Simulation summary

compound; symmetry; system; theory; remark; result
CdHg2ZnS4; C2; -; MN15; -; calculated energy gap 2.79 eV
Sn₃STe₂; Cm; -; r2SCAN meta-GGA; -; calculated minimum direct energy gap 0.333 eV
Ba2MnSe4; Fmmm; -3% uniaxial strain along [100], other dimensions held; r2SCAN meta-GGA; not the ground state; magnetization M 0.00 Bohr magnetons per atom
Cu₃AgAl₃; R3; -; DFT (PBEsol); -; "average DOS within approximately ±0.4 eV of the Fermi level 0.295 states/eV per atom; relative energy vs. the P1 ordering with 50% heteroatomic pairs 11.15 meV per atom"
LaCsSeTe; R3m; -; HSE06 hybrid DFT; -; average volume per atom 39.8 Å3/atom
Cs4TlAs3; Pmm2; -; r2SCAN meta-GGA; -; formation energy from the elements -0.48 eV atom⁻¹
ZrIr₆Al; P4/mmm; -; HSE06 hybrid DFT; -; "average DOS within approximately ±0.2 eV of the Fermi level 0.570 states/eV per atom; G_VRH 153.2 GPa; E_Hill 393.8 GPa; C11 436.7 GPa; C12 231.8 GPa; C13 244.1 GPa"
Ca₂BiNbO₆; C2/m; -1% [010] uniaxial strain; GLLB-SC; -; conduction-band effective mass 0.62 m0
MgSn₂Cl₆; C2/m; -; r2SCAN meta-GGA; -; harmonic mean of the directional hole effective masses 1.960 m0
ordered MnGaAl₀.₅In₀.₅; Amm2; -; HSE06 hybrid DFT; -; "average DOS within approximately ±0.4 eV of the Fermi level 0.323 states/eV per atom; near-EF spin polarization -7.06 %; highest spin magnetic moment among all atomic sites 3.374 μ_B"
Cs2Ba2AsSb; P4mm; -; HSE06 hybrid DFT; doubtful: it includes the strain energy of another functional's geometry; formation energy from the elements -0.87 eV atom⁻¹
Rh₂In₂Sn; P3̄m1; -; r2SCAN+SOC; -; average volume per atom 19.1 Å3/atom
ordered Cd₀.₂₅Hg₀.₅Zn₀.₂₅Te; P4̄m2; -; HSE12; -; calculated energy gap 1.08 eV
Li₄CdN₂; C2/m; -; DFT (PBEsol); doubtful: it relaxed to a cell whose proportions differ from the given one's by over 8%; average volume per atom 10.9 Å3/atom
Ca2HfO4; I4/mmm; at 15 GPa; MACE-MPA-0+D3(BJ) (machine-learned potential); -; bulk modulus B0 206 GPa
AgZnF₃; Pm3̄m; -; RS-DDH; -; calculated minimum direct energy gap 5.900 eV
Fe₃Pb; P6₃/mmc; -; SevenNet-0 (machine-learned potential); -; bulk modulus B0 59 GPa
ordered W₀.₅Mo₀.₅SSe; P6̄m2; -; GFN1-xTB (tight binding); doubtful: it relaxed to a cell whose proportions differ from the given one's by over 8%; average volume per atom 18.2 Å3/atom
Ca₃In₂O₆; I4/mmm; -; HSE06 hybrid DFT; -; formation energy from the elements -2.21 eV atom⁻¹
KHBr₂; I4/mcm; shear strain of +3% between the [001] and [100] directions; r2SCAN meta-GGA; -; conduction-band effective mass 0.36 m0
SrPdF₅; Immm; -; r2SCAN meta-GGA; -; average volume per atom 17.0 Å3/atom
BaFeSO6; P312; -; DFT (PBEsol); -; bulk modulus B0 125 GPa
Sc₆CSb; R3̄; -; MACE-MPA-0 (machine-learned potential); doubtful; lowest optical phonon frequency at Γ (imaginary shown as negative) 14.78 cm-1
Na₂NbBr₄I₂; I4/mmm; -; r2SCAN meta-GGA; -; "ρ 3.916 g/cc; average nearest-neighbor distance ⟨dNN⟩ 2.841 Å; a-axis length 7.194 Å; lattice parameter c 11.67 Å; mean distance between the sodium site and the 12 closest atoms 3.780 Å"